[r²SCAN shifted to the HSE06 gap] O12TaY6 [R-3, no. 148]: refractive index at 589 nm (E ⊥ c) = 2.86, c-axis refractive index at 589 nm = 2.41
[r²SCAN+rVV10] Bi4GaSr2 [I4/mmm, no. 139]: magnitude of CQ(Ga) = 14.7 MHz, highest Ga NQR frequency = 7.35 MHz, Vzz(Bi) = -73.2 ×10²¹ V/m², EFG asymmetry parameter η at the Bi site = 0.59, magnitude of CQ(Bi) = 747 MHz, highest Bi NQR frequency = 121 MHz